Q: What does r²SCAN give for ordered Cd0.2Hg0.6Zn0.2Se (R3m)?
A: The average volume per atom is 28.0 Å3/atom.